r2SCAN+rVV10 run on Au2BiSb (R-3m) finished: permittivity at 633 nm (ε1) = -22, permittivity at 633 nm (ε2) = 25
r2SCAN meta-GGA run on V2W3Cr4 (P-3m1, #164) finished: formation energy = 0.1 eV/atom